Simulation summary

We ran r²SCAN+rVV10 on charge-compensated W-doped polar orthorhombic Hf0.5Zr0.5O2 (Pca2_1) with W on 12.5% and vacancies on 6.25% of the cation sites (fully relaxed (zero stress), one Zr14Hf12W4O64 SQS realization, single ferroelectric domain, Voigt axes 1 ∥ long lattice vector and 3 ∥ P counted from fluorite) (remark: not checked against measurements; the polar phase is strongly distorted; uncertain, as one strain is very soft; functionals disagree widely) and found that its piezoelectric coefficient d33 is -2.3 pm/V.
We ran PBEsol on wurtzite AlN with B on 4.17% of the cation sites and Y on 4.17% of the cation sites (stress-free, one quasi-random Al44B2Y2N48 cell, single domain) (remark: the same calculation in r2SCAN+rVV10 missed its lab check) and found that its piezoelectric coefficient d33 is 6.7 pm/V, its piezoelectric coefficient d31 is -2.8 pm/V, its piezoelectric coefficient d15 is -3.5 pm/V and its d33,f (clamped film, along c) is 4.80 pm/V.
When Mg-Ta co-doped wurtzite GaN with 16.7% Mg and 8.33% Ta on the cation sites (unstressed single-domain crystal, disorder represented by a single Ga36Mg8Ta4N48 quasirandom cell) is calculated with r²SCAN+rVV10 (remark: this method missed its lab check), the piezoelectric coefficient d33 is 4.8 pm/V, the piezoelectric coefficient d31 is -2.1 pm/V, the piezoelectric coefficient d15 is -3.3 pm/V and the d33,f (clamped film, along c) is 3.41 pm/V.
We ran PBEsol on wurtzite Al0.75Sc0.25N with Zr on 18.8% of the cation sites and compensating vacancies on 6.25% of the cation sites (stress-free, one quasi-random Al24Sc12Zr9N48 cell, single domain) (remark: the same calculation in r2SCAN+rVV10 missed its lab check) and found that its piezoelectric coefficient d33 is 60.9 pm/V, its piezoelectric coefficient d31 is -21.3 pm/V, its piezoelectric coefficient d15 is -0.7 pm/V and its d33,f (clamped film, along c) is 24.77 pm/V.
When wurtzite AlN doped with Zr (18.8% of cation sites), charge-compensated by cation vacancies (6.25% of cation sites) (unstressed single-domain crystal, disorder represented by a single Al36Zr9N48 quasirandom cell) is calculated with r²SCAN+rVV10 (remark: this method missed its lab check), the piezoelectric coefficient d33 is 11.1 pm/V, the piezoelectric coefficient d31 is -4.2 pm/V, the piezoelectric coefficient d15 is -3.2 pm/V and the d33,f (clamped film, along c) is 7.43 pm/V.
We ran r2SCAN on polar orthorhombic (Pca21) HfO2 with Cr on 12.5% of the cation sites and compensating vacancies on 3.12% of the O sites (fully relaxed (zero stress), one Hf28Cr4O62 SQS realization, single ferroelectric domain, Voigt axes 1 ∥ long lattice vector and 3 ∥ P counted from fluorite) (remark: not checked against measurements) and found that its piezoelectric coefficient d33 is -1.4 pm/V, its piezoelectric coefficient d31 is -2.6 pm/V, its piezoelectric coefficient d32 is -1.5 pm/V, its piezoelectric coefficient d15 is -3.0 pm/V, its piezoelectric coefficient d24 is 5.9 pm/V and its d33,f (clamped film, along c) is -2.67 pm/V.
We ran PBEsol on Zn-Sn co-doped wurtzite GaN with 12.5% Zn and 12.5% Sn on the cation sites (unstressed single-domain crystal, disorder represented by a single Ga36Zn6Sn6N48 quasirandom cell) (remark: the same calculation in r2SCAN+rVV10 missed its lab check; the gap is narrow, which makes responses unsure) and found that its piezoelectric coefficient d33 is 3.7 pm/V, its piezoelectric coefficient d31 is -1.9 pm/V, its piezoelectric coefficient d15 is -4.0 pm/V and its d33,f (clamped film, along c) is 2.66 pm/V.
We ran LDA on polar orthorhombic (Pca21) HfO2 with Er on 12.5% of the cation sites and compensating vacancies on 3.12% of the O sites (fully relaxed (zero stress), one Hf28Er4O62 SQS realization, single ferroelectric domain, Voigt axes 1 ∥ long lattice vector and 3 ∥ P counted from fluorite) (remark: not checked against measurements) and found that its piezoelectric coefficient d33 is -1.8 pm/V, its piezoelectric coefficient d31 is 3.4 pm/V, its piezoelectric coefficient d32 is -3.2 pm/V, its piezoelectric coefficient d15 is 5.4 pm/V, its piezoelectric coefficient d24 is 10.7 pm/V and its d33,f (clamped film, along c) is -1.78 pm/V.
When wurtzite Zn0.67Mg0.33O doped with Y (8.33% of cation sites), charge-compensated by cation vacancies (4.17% of cation sites) (unstressed single-domain crystal, disorder represented by a single Zn26Mg16Y4O48 quasirandom cell) is calculated with HSE06 (remark: the same calculation in r2SCAN+rVV10 missed its lab check), the piezoelectric coefficient d33 is 18.3 pm/V, the piezoelectric coefficient d31 is -8.6 pm/V, the piezoelectric coefficient d15 is -12.3 pm/V and the d33,f (clamped film, along c) is 8.50 pm/V.
When wz-AlN with a cation-site B concentration of 25% (unstressed single-domain crystal, disorder represented by a single Al36B12N48 quasirandom cell) is calculated with LDA (remark: the same calculation in r2SCAN+rVV10 missed its lab check), the piezoelectric coefficient d33 is 4.4 pm/V, the piezoelectric coefficient d31 is -2.4 pm/V, the piezoelectric coefficient d15 is -1.9 pm/V and the d33,f (clamped film, along c) is 2.92 pm/V.
When Zn-Hf co-doped wurtzite GaN with 4.17% Zn and 4.17% Hf on the cation sites (unstressed single-domain crystal, disorder represented by a single Ga44Zn2Hf2N48 quasirandom cell) is calculated with HSE06 (remark: the same calculation in r2SCAN+rVV10 missed its lab check), the piezoelectric coefficient d33 is 3.2 pm/V, the piezoelectric coefficient d31 is -1.6 pm/V, the piezoelectric coefficient d15 is -3.0 pm/V and the d33,f (clamped film, along c) is 2.36 pm/V.
We ran r2SCAN on wurtzite Ga0.75Sc0.25N with Y on 12.5% of the cation sites (stress-free, one quasi-random Ga30Sc12Y6N48 cell, single domain) (remark: the same calculation in r2SCAN+rVV10 missed its lab check) and found that its piezoelectric coefficient d33 is 19.4 pm/V, its piezoelectric coefficient d31 is -7.4 pm/V, its piezoelectric coefficient d15 is -3.2 pm/V and its d33,f (clamped film, along c) is 10.63 pm/V.